crystal	space group	case	method	remark	result
baddeleyite-type hafnium dioxide	-	Nb substituting for Hf complexed with H at an interstitial site (Nb_Hf–H_i)	hybrid DFT (HSE06)	shallow levels aren't counted	most positive stable charge state 2 e; lowest stable charge state -2 e
SrGa2As2	P2/m	(210) surface, ending in Ga over 2 Ga, from the bulk band edges	DFT (r2SCAN)	-	ionization potential (IP) 3.44 eV
BaAl2Si2O8	P-3	(10-10) surface, ending in half a plane of BaO2 over AlSiO, from the bulk band edges	hybrid DFT (HSE06)	-	ionization potential (IP) 8.73 eV
Rb2PuO2Cl4(001)	C2/m	terminated by Rb over O, from the bulk band edges	r²SCAN+rVV10	-	E_vac − E_CBM 5.09 eV
C9H9ClCuN5	P-1	(011) surface, ending in H over half a plane of H and C, from the bulk band edges	r²SCAN+rVV10	-	E_vac − E_CBM 3.03 eV
β-niobium monohydride(111)	-	terminated by H over 2 Nb	DFT (r2SCAN)	-	work function Φ 4.21 eV
gallium(III) nitride (GaN)	-	Al substituting for Ga complexed with C substituting for Ga (AlGa–CGa)	DFT (r2SCAN)	-	binding energy ((Al_Ga–C_Ga)•• formed from Al_Ga× + C_Ga••, > 0 is attractive) -0.04 eV; binding energy ((Al_Ga–C_Ga)• formed from Al_Ga× + C_Ga•, > 0 is attractive) -0.08 eV
diamond-cubic Ge	Fd-3m	S on Ge's site next to interstitial H	DFT (r2SCAN)	at or just beyond a band edge in HSE06	(-/+) transition level above the valence band 0.54 eV